First-principles data

compound, space group, functional, mean electron mass [electron masses]
LiCuZrSeS2, Cmcm, r2SCAN, 0.76